Crystal; Space group; System; Method; Computed Kane energy parameter of the lowest vertical band-to-band transition [eV]
VCuCs2S4; #70; -; r2SCAN+rVV10; 0.02
HfCuNaSe3; #63; gap: HSE06, wavelength: 589, thickness: 500; r2SCAN; 0.39